Simulation summary

the reaction Ru(C2H5)Cp(CO)2* + O* → Ru(cyclo[CCHCHCHCH])(C2H5)(CO)2* + OH* on Ru(10-15) precovered with 5.9 O per nm², 1.69 nm² cell by harmonic transition-state theory on RPBE//rev-vdW-DF2 (remark: the layer rearranges into a higher form than its reference, and a lower one may exist; the barrier may be far too high, as the path may not begin at the reactant's lowest pose; the search may have missed a lower arrangement of the layer; may be too fast, as any rise to the separated fragments isn't counted) → log10 of the forward rate coefficient in s⁻¹ per surface site at 200 °C, for unit coverages of the reactants -0.9, log10 of the forward rate coefficient in s⁻¹ per surface site at 300 °C, for unit coverages of the reactants 1.7, log10 of the forward rate coefficient in s⁻¹ per surface site at 400 °C, for unit coverages of the reactants 3.6
dissociation of adsorbed CH<sub>3</sub>C(O)O into adsorbed CH<sub>2</sub>C(O)O and H on Rh(100) by harmonic transition-state theory on r2SCAN+rVV10//rev-vdW-DF2 (remark: the same calculation in rev-vdW-DF2 missed its lab check on barriers) → log10 of the rate constant of the forward reaction in s⁻¹ at 200 °C 7.9, log10 of the rate constant of the forward reaction in s⁻¹ at 300 °C 8.5, log10 of the rate constant of the forward reaction in s⁻¹ at 400 °C 8.9, 300 °C reverse rate constant per site at unit coverages, log10(k/s⁻¹) 7.1
reaction Mo((CH3)3CN)2Cl2* → Mo(CH3C(CH2)(CH3)N)((CH3)3CN)Cl2* + H* on Mo(110) precovered with 2.3 (CH3)3CN per nm², 1.75 nm² cell by harmonic transition-state theory on rev-vdW-DF2 (remark: this method missed its lab check on clean surfaces' barriers; it may split as it lands; may be too fast, as any rise to the separated fragments isn't counted) → log10 of the rate constant of the forward reaction in s⁻¹ at 200 °C 7.5, log10 of the rate constant of the forward reaction in s⁻¹ at 300 °C 8.5, log10 of the rate constant of the forward reaction in s⁻¹ at 400 °C 9.3
the reaction Ir(hfac)(CO)2* → Ir(CF3C(O)CC(CF3)O)(CO)2* + H* on Ir(111) precovered with 5.0 O per nm², 1.61 nm² cell, hfac: hexafluoroacetylacetonate by harmonic transition-state theory on RPBE//rev-vdW-DF2 (remark: the barrier may be far too high, as the path may not begin at the reactant's lowest pose; may be too fast, as any rise to the separated fragments isn't counted) → log10 of the rate constant of the forward reaction in s⁻¹ at 200 °C -7.6, log10 of the rate constant of the forward reaction in s⁻¹ at 300 °C -4.0, log10 of the rate constant of the forward reaction in s⁻¹ at 400 °C -1.5, log10(reaction probability per collision from the gas) at 300 °C, site blocking by the layer ignored -21.9